First-principles data

## Heusler Co2GaSc
r2SCAN meta-GGA results
shear modulus G: 78.3 GPa
elastic modulus (E): 189 GPa
Poisson's ratio ν: 0.20
density ρ: 7.27 g/cm³
B: 106 GPa
AU: 0.21

## CuGa2Sc2 in P4/mbm, #127
r2SCAN meta-GGA results
interband part of Im ε(ω) at a photon energy of 3 eV: 9.0
interband part of Im ε(ω) at a photon energy of 5 eV: 10

## As3Ru in P-1, #2
HSE06 hybrid DFT results
theoretical band-gap energy: 1.44 eV

## Ga3PtSr in Cmcm, #63
r2SCAN meta-GGA results
atomic volume: 20.1 Å³ per atom

## Ge2La3Pd in Pnma, #62
r2SCAN meta-GGA results
PDOS(EF) of lanthanum 5d orbitals per eV per atom of La: 0.48
PDOS(EF) of lanthanum 4f orbitals per eV per atom of La: 0.045
PDOS(EF) of palladium 4d orbitals per eV per atom of Pd: 0.11
PDOS(EF) of germanium 4s orbitals per eV per atom of Ge: 0.008
PDOS(EF) of germanium 4p orbitals per eV per atom of Ge: 0.16

## Br8Na3Tl3V in R-3m, #166
r²SCAN+SOC results
anisotropy constant K: -0.010 MJ/m³
MAE: -0.029 meV per magnetic atom
net spin magnetization: 0.07 T

## Cu2PSe3 in Imm2, #44
r2SCAN meta-GGA results
unscreened Drude plasma energy: 2.84 eV
lowest bare plasma energy over all polarisations: 0.90 eV
lowest plasmon energy: 18.24 eV
solar-weighted absorptance of an optically thick sample: 63 %
luminous transmittance T_lum for a 10 nm thin film: 48 %
hyperbolic window width: 0.25 eV

## SSe2Y4Zn in P2/m, #10
r2SCAN meta-GGA results
PDOS(EF) of yttrium 4d orbitals per eV per atom of Y: 0.50
PDOS(EF) of zinc 3d orbitals per eV per atom of Zn: 0.011
PDOS(EF) of selenium 4p orbitals per eV per atom of Se: 0.081
PDOS(EF) of sulfur 3p orbitals per eV per atom of S: 0.037

## La2Sr3Te6Y in C2/m, #12
r²SCAN+rVV10 results
bulk modulus: 49 GPa

## MnRu2 in C2/m, #12
r2SCAN meta-GGA results
stiffness coefficient c11: 387 GPa
stiffness coefficient c12: 117 GPa
stiffness coefficient c13: 130 GPa
stiffness coefficient c22: 395 GPa
stiffness coefficient c23: 124 GPa
stiffness coefficient c33: 354 GPa

## DyCdGa in P-62m
r2SCAN meta-GGA results
Ga 4p electron count per atom (filled states): 2.9
centroid of the occupied Ga 4p PDOS (EF = 0): -2.31 eV

## ordered Rb0.5Li0.5LuO2 in Cmcm, #63
r2SCAN meta-GGA results
electron DOS mass mde: 0.80 m_e
effective density of states for electrons at T = 300 K: 1.8e+19 cm⁻³
gap to the next-higher conduction band: 0.20 eV
hole mass: 3.4 m_e
valence-band density-of-states effective mass: 5.0 m_e
valence band effective density of states Nv at 300 K: 2.8e+20 cm⁻³